formula  case  theory  remark  wave number (harmonic) [cm-1]
α-cristobalite SiO2(101) with a single-silanol density of 4.9 nm⁻²  band of the Mo-O stretch of O bonded to Mo (one mode per cell) at the reacting site before the step O-MoOCl3* + H2S → O-MoOCl2(SH)* + HCl (earlier: MoOCl4 binds at O-H and loses Cl as HCl), slab model with a cell area of 1.6 nm²  rev-vdW-DF2  such values missed their lab check in r2SCAN+rVV10  1018